Simulation summary

Compound, Symmetry, Case, Method, Heat of formation [eV/atom]
CaIn2S4, Pnma, -, r2SCAN+rVV10, -1.26
Rb2C2O4, Pbam, -, r2SCAN+rVV10, -1.71
monoclinic Ba16Hf3Ti12SiO48, "Cm, #8", nonmagnetic calculation, HSE06 hybrid DFT, -3.23
monoclinic Ca3Ag2Cl8, "C2/m, #12", -, r2SCAN meta-GGA, -2.07
monoclinic Li7Pd5, "C2/m, #12", -, r2SCAN meta-GGA, -0.35
Ba7MgNb16O48, Fmm2, -, r2SCANh, -3.07
cubic ZrRh2Cu, "Fm-3m, #225", nonmagnetic calculation, r2SCAN+rVV10, -0.57
tetragonal Ba4ZrNb9O18, "I4/mmm, #139", -, r2SCAN meta-GGA, -2.89
Ba3Sb2S7, P1, -, r2SCAN+rVV10, -1.36
tetragonal Na2SrNb2O7, "I4/mmm, #139", -, r2SCAN+rVV10, -2.89
Mg8Hg16Cd7ZnS32, I-42m, -, HSEsol, -0.72
Ag3InCl8, C2/m, -, r2SCAN+rVV10, -0.87
orthorhombic MgPtAl2, "Cmcm, #63", -, r2SCAN meta-GGA, -0.77
trirutile-type Bi2MgO6, -, -, r2SCAN+U+rVV10, -1.49
cubic In27AsP26, "F-43m, #216", -, r2SCAN+rVV10, -0.35
hexagonal SrIn2As2, "P63/mmc, #194", -, HSE06 hybrid DFT, -0.73
hexagonal MnRuGe, "P-62m, #189", -, r2SCAN meta-GGA, -0.33
Ag4SbSe5, I4/m, -, r2SCAN meta-GGA, -0.14
PbGe3Se4, Pmc21, -, r2SCAN+rVV10, -0.31
monoclinic Bi11GaF36, "C2, #5", -, r2SCAN0, -2.61
tetragonal MgZr3Pd12, "P4/mmm, #123", -, r2SCAN meta-GGA, -0.78
orthorhombic Si2Se, "Cmcm, #63", -, r2SCANh, -0.22
orthorhombic Sr5Sn2P6, "Pbam, #55", -, r2SCAN meta-GGA, -1.03
monoclinic CuCrP2S6, "C2/c, #15", -, r2SCAN+rVV10, -0.49
orthorhombic CuAlSeS, "I212121, #24", -, r2SCAN meta-GGA, -0.85
orthorhombic Pr2CrN3, "Immm, #71", -, r2SCAN+rVV10, -1.29
tetragonal AcIr2Al2, "P4/nmm, #129", -, r2SCAN meta-GGA, -0.92
trigonal Ba2Au7Ga12, "P-3, #147", -, r2SCAN meta-GGA, -0.38
monoclinic CuPtTe4, "P2/m, #10", -, r2SCAN meta-GGA, -0.21
tetragonal La2Bi, "I4/mmm, #139", -, r2SCAN+rVV10, -0.93
orthorhombic Ba4GeSiS8, "Pmc21, #26", -, r2SCAN meta-GGA, -1.79
orthorhombic YHf3N, "Pmn21, #31", -, r2SCAN meta-GGA, -0.72